Calculated properties

1. NbPtS4, sheet, +2.4% biaxial strain in its plane: vdW-DF-C09 energy relative to the unstrained cell 8.738 meV/atom, mean in-plane stress, positive in tension 1.752 N/m